{"formula": "PtGa2Al", "sg": "#63", "xc": "r2SCAN", "electronic DOS at the Fermi energy [per eV per atom]": 0.26}
{"formula": "C14H14N4S4", "sg": "C2/c", "xc": "r2SCAN+rVV10", "n(C 2p) per atom summed over filled states": 2.8, "normalized first moment of the occupied C 2p projected density of states about the VBM [eV]": -4.90, "n(H 1s) per atom summed over filled states": 0.7, "normalized first moment of the occupied H 1s projected density of states about the VBM [eV]": -5.33, "n(N 2p) per atom summed over filled states": 3.4, "normalized first moment of the occupied N 2p projected density of states about the VBM [eV]": -3.81}
{"formula": "BiTe2", "sg": "#12", "xc": "r2SCAN+rVV10", "Pugh ratio (K/G)": 2.29, "longitudinal wave speed cL [km s⁻¹]": 2.30, "vt [km s⁻¹]": 1.21, "mean sound velocity vm [km s⁻¹]": 1.35, "Debye temperature θD [K]": 123, "glass limit of κ_lat [W m-1 K-1]": 0.24}
{"formula": "SmPtGe2", "sg": "#71", "xc": "r2SCAN", "plasma frequency [eV]": 3.41, "root mean square (RMS) electron velocity on the Fermi surface [×10⁵ m/s]": 5.54, "ρ0λ product [×10⁻¹⁶ Ω m²]": 25.4, "plasma frequency along the direction where it is lowest [eV]": 2.45, "largest principal plasma frequency [eV]": 4.05, "ρ0λ along the best axis [×10⁻¹⁶ Ω m²]": 18.9}
{"formula": "MnNpSn2S5", "sg": "#36", "xc": "r2SCAN+rVV10", "magnetic moment [μB/atom]": 0.00}
{"formula": "Fr2TiF5", "sg": "#47", "xc": "r2SCAN+U shifted to the HSE06 gap", "direct absorption onset at α = 1 μm⁻¹ [eV]": 5.15, "computed optical absorption onset relative to Eg [eV]": 2.00, "direct absorption onset at α = 10 μm⁻¹ [eV]": 7.78, "optical absorption coefficient for vertical transitions at a wavelength of 589 nm [per μm]": 0.00, "ideal PCE at 0.5 μm absorber thickness (direct transitions only) [%]": 0.0}
{"formula": "Sc5GeO5", "sg": "#12", "xc": "r2SCAN", "n(O 2p) per atom summed over filled states": 5.0, "occupied O 2p band centre relative to EF [eV]": -5.61}
{"formula": "YbCrMnP2", "sg": "#119", "xc": "r2SCAN", "magnetization [T]": 0.12, "P(EF) [%]": -76}
{"formula": "GeSi3O8", "sg": "P3221", "xc": "GW (G0W0@r2SCAN)", "computed direct gap Eg^dir [eV]": 8.89, "Z factor at the valence band edge": 0.81, "CBM quasiparticle weight Z": 0.87, "computed Eg (with SOC) [eV]": 8.85, "computed smallest same-k valence-to-conduction gap with SOC [eV]": 8.89}
{"formula": "Rb6AgCl8", "sg": "#148", "xc": "r2SCAN+rVV10", "average volume per atom [Å³/atom]": 31.5}
{"formula": "UCuP2", "sg": "#139", "xc": "r2SCAN", "U spin moment magnitude (with SOC) [μ_B]": 1.89, "total spin mag. moment incl. SO coupling [μB per formula unit]": 2.12}
{"formula": "NiTiAsO6", "sg": "#163", "xc": "r2SCAN+U", "hole eff. mass (ab plane) [mₑ]": 1.7, "mh* along c [mₑ]": 0.62}
{"formula": "Mg2Cr3O8", "sg": "#186", "xc": "r2SCAN+U", "valence-band effective DOS at room temperature [per cm³]": 5.4e+20, "separation of the two highest valence bands in the VBM spin channel [eV]": 0.00, "absolute VBM↑–VBM↓ separation [eV]": 1.07}
{"formula": "MgNi2Zn3", "sg": "P6/mmm", "xc": "r2SCAN", "NN Ni–Zn separation [Å]": 2.39, "NN Mg–Ni separation [Å]": 2.70}
{"formula": "MgZr3", "sg": "#123", "xc": "r2SCAN", "worst-axis ρ0λ [×10⁻¹⁶ Ω m²]": 18.2}
{"formula": "ordered Mg0.5Cd0.5S", "sg": "#12", "xc": "r2SCAN shifted to the HSE06 gap", "direct absorption onset at α = 1 μm⁻¹ [eV]": 3.23, "computed optical absorption onset relative to Eg [eV]": 0.17, "direct absorption onset at α = 10 μm⁻¹ [eV]": 4.18, "optical absorption coefficient for vertical transitions at a wavelength of 589 nm [per μm]": 0.00, "ideal PCE at 0.5 μm absorber thickness (direct transitions only) [%]": 2.5}